compound	case	functional	remark	IR intensity per cell with the field normal to the surface [km/mol]
α-cristobalite SiO2(101) surface with 4.9 single silanol groups per nm²	band of the bend of OH bonded to Si (mixed with the Si-O stretch of OH bonded to Si; motion of the slab's own bonds; the lower in wavenumber of 2 such; one mode per cell) at the reacting site after the step O-SiMe3* + Sn(NMe2)4 → O-Sn(NMe2)3* + SiMe3(NMe2) (earlier: SiMe3(NMe2) binds at O-H and loses NMe2 as HNMe2), simulation cell of 1.6 nm²	PBEsol	not checked against measurements; the product may have lower forms	13